r²SCAN+U run on Rb2CoFeO4 (C2, no. 5) finished: net moment = 0.00 μB per atom
PBE run on KBi2 (P63/mmc) finished: net moment = 0.00 μB per atom
HSEsol run on ordered Ba0.5Sr0.5O (P-6m2, no. 187) finished: net moment = 0.00 μB per atom
PBE run on Rb2NaLuCl6 (Fm-3m) finished: net moment = 0.00 μB per atom